First-principles data

Crystal, Case, Theory, Remark, ¹⁷O quadrupolar coupling constant C_Q [MHz]
non-crystalline InGaZnO4, "O atom (bonded to 1 In, 1 Ga and 1 Zn; 3.87 Å from the defect) at an O vacancy (charge 0; the missing O was bonded to 2 In, 1 Ga and 1 Zn; nearest metals In at 1.8 Å, Zn at 1.9 Å, Ga at 2.2 Å, In at 2.7 Å and Zn at 3.2 Å)", HSE06 on r2SCAN geometries, such values missed their lab check; a learned potential made the glass, 5.71